With r²SCAN+rVV10//rev-vdW-DF2, we obtain for a (112)-oriented CuAl2 surface (space group I4/mcm, #140) (outer planes as cut: Al/Al/Al2Cu2/Al at depths of 0.0/0.8/1.4/2.1 Å, axes: 6.0 × 6.0 × 4.9 Å) (remark: not checked against measurements) a workfunction of 4.25 eV.
With RPBE on rescaled PBEsol geometries, we obtain for the (5 -1 1) surface of Al (space group Fm-3m, #225) (off-cut from (100), not reconstructed) (remark: not checked against measurements) a workfunction of 4.14 eV.
Experiment gives ZrAl3 (phase not stated) a work function of 3.31 eV (1400 K, approximate). With r²SCAN+rVV10//rev-vdW-DF2, we obtain for a (001)-oriented ZrAl3 surface (space group I4/mmm, #139) (outer planes as cut: Zr/Al/Al2/Al at depths of 0.0/0.1/2.3/4.4 Å, axes: 4.0 × 4.0 × 17.3 Å) (remark: not checked against measurements) a workfunction of 4.08 eV.
Calculations on Zr-doped Mo(110) with 0.25 ML Zr substituted in the surface layer with r²SCAN+rVV10 (remark: the added element's arrangement is assumed) yield a workfunction of 4.43 eV.
Calculations on a (530)-oriented WSi2 surface (C11b structure, unreconstructed, vicinal to (110)) with RPBE on rescaled PBEsol geometries (remark: not checked against measurements) yield a workfunction of 4.44 eV.
When Co (hcp, P63/mmc) is measured, the work function is 5 eV. Calculations on a (11-28)-oriented Co surface (space group P63/mmc, #194) (off-cut from (0001), not reconstructed) with r²SCAN+rVV10 on rescaled PBEsol geometries (remark: not checked against measurements) yield a workfunction of 4.47 eV.
With RPBE//rev-vdW-DF2, we obtain for a (101)-oriented RhSi surface (space group Pnma, #62) (outer planes as cut: Rh2/Rh2/Si/Si at depths of 0.0/1.7/1.9/2.4 Å, axes: 5.6 × 3.1 × 6.4 Å) (remark: not checked against measurements) a workfunction of 4.15 eV.
Calculations on Mn-doped Cu(111) with 0.25 ML Mn substituted in the surface layer with PBEsol (remark: the added element's arrangement is assumed) yield a workfunction of 4.82 eV.
With rev-vdW-DF2, we obtain for a (111)-oriented Mo3Al surface (space group Pm-3n, #223) (outer planes as cut: Al/Mo3/Al/Mo3 at depths of 0.0/0.7/1.4/2.1 Å) (remark: not checked against measurements) a workfunction of 4.41 eV.
Calculations on the (3 -1 1) surface of NiAl (space group Pm-3m, #221) (unreconstructed, vicinal to Al-ended (100), third lowest-energy edge termination in PBEsol at midway chemical potentials, whose least coordinated atom is Al with 4 neighbours, with 1 more Al atom per period than the crystal and its terraces would have) with r²SCAN+rVV10 on rescaled PBEsol geometries (remark: not checked against measurements; run without spin, though a magnetic state lies lower) yield a workfunction of 4.49 eV.
With r²SCAN+rVV10//rev-vdW-DF2, we obtain for the (012) surface of Rh2Si (space group Pnma) (outer planes as cut: Rh/Rh/Rh/Rh at depths of 0.0/0.1/0.7/0.8 Å, axes: 5.5 × 3.9 × 7.4 Å) (remark: not checked against measurements) a workfunction of 4.66 eV.
With optB88-vdW//rev-vdW-DF2, we obtain for the (10-10) surface of Ni2Al3 (space group P-3m1) (outer planes as cut: AlNi/Al/AlNi/AlNi at depths of 0.0/1.2/2.3/3.5 Å, axes: 4.0 × 4.0 × 4.9 Å) (remark: not checked against measurements) a workfunction of 4.79 eV.
Calculations on a (210)-oriented PtAl2 surface (space group Fm-3m, #225) (outer planes as cut: Pt/Al2/Pt/Al2 at depths of 0.0/0.7/1.3/2.0 Å) with r²SCAN+rVV10//rev-vdW-DF2 (remark: not checked against measurements) yield a workfunction of 4.39 eV.
With r²SCAN+rVV10//rev-vdW-DF2, we obtain for a (100)-oriented IrAl surface (space group Pm-3m, #221) (outer planes as cut: Ir/Al/Ir/Al at depths of 0.0/1.5/3.0/4.5 Å) (remark: not checked against measurements) a workfunction of 4.84 eV.
Calculations on a (112)-oriented CoSi2 surface (fluorite structure, unreconstructed, stoichiometric, vicinal to (111), terraces terminated by a complete Si-Co-Si trilayer, second most stable edge termination in PBEsol at mid-range chemical potentials, lowest-coordinated atom 5-fold Si) with RPBE on rescaled PBEsol geometries (remark: not checked against measurements) yield a workfunction of 4.72 eV.
In the lab, TiSi2 (Fddd) shows a work function of 3.95 eV. Calculations on a (110)-oriented TiSi2 surface (space group Fddd, #70) (outer planes as cut: Si2/Ti2/Si2/Si2 at depths of 0.0/0.7/1.4/2.1 Å, axes: 4.8 × 8.3 × 8.5 Å) with optB88-vdW//rev-vdW-DF2 (remark: not checked against measurements) yield a workfunction of 4.35 eV.
Experimentally, Ru (hcp, P63/mmc) has a work function of 4.7 eV. Calculations on a (3-1-20)-oriented Ru surface (space group P63/mmc, #194) (non-reconstructed, misoriented from (10-10), terraces capped by a narrowly spaced plane pair, energetically preferred edge termination at the PBEsol level, its lowest-coordination site being Ru with 7 nearest neighbors) with LDA on rescaled PBEsol geometries (remark: not checked against measurements) yield a workfunction of 4.84 eV.
When TiN (Fm-3m) is measured, the work function is 3.74 eV. Calculations on the (113) surface of TiN (space group Fm-3m) (unreconstructed, vicinal to N-ended (111), second lowest-energy edge termination in PBEsol at midway chemical potentials, whose least coordinated atom is Ti with 3 neighbours, with 1.3 fewer N atoms per period than the crystal and its terraces would have) with r²SCAN+rVV10 on rescaled PBEsol geometries (remark: not checked against measurements; run without spin, though a magnetic state lies lower) yield a workfunction of 3.50 eV.
In the lab, CoSi (P213) shows a work function of 4.87 eV (polycrystal). With RPBE//rev-vdW-DF2, we obtain for a (301)-oriented CoSi surface (space group P213, #198) (outer planes as cut: Si/Si/Si2/Co at depths of 0.0/0.1/0.3/0.6 Å) (remark: not checked against measurements) a workfunction of 4.61 eV.
Calculations on Ni(111) under 1.5% of biaxial compression with RPBE yield a workfunction of 4.92 eV.
Calculations on the (9 -1 1) surface of Pb (space group Fm-3m, #225) (off-cut from (100), not reconstructed) with PBEsol (remark: not checked against measurements) yield a workfunction of 3.84 eV.
Experimentally, Pt2Si (I4/mmm) has a work function of 5.6 eV (approximate mid-value of reported values). Calculations on a (103)-oriented Pt2Si surface (space group I4/mmm, #139) (outer planes as cut: Pt/Si/Pt/Pt at depths of 0.0/0.4/0.9/1.8 Å, axes: 4.0 × 4.0 × 6.0 Å) with RPBE//rev-vdW-DF2 (remark: not checked against measurements) yield a workfunction of 4.88 eV.
Calculations on the (110) surface of Al3Ti (space group I4/mmm) (outer planes as cut: Al2/AlTi/Al2/AlTi at depths of 0.0/1.4/2.7/4.1 Å, axes: 3.8 × 3.8 × 8.6 Å) with r²SCAN+rVV10//rev-vdW-DF2 (remark: not checked against measurements) yield a workfunction of 4.27 eV.
Calculations on the (001) surface of TiSi (space group Pnma) (outer planes as cut: Ti/Si/Si/Ti at depths of 0.0/0.1/1.1/1.2 Å, axes: 6.5 × 3.6 × 5.0 Å) with RPBE//rev-vdW-DF2 (remark: not checked against measurements) yield a workfunction of 3.88 eV.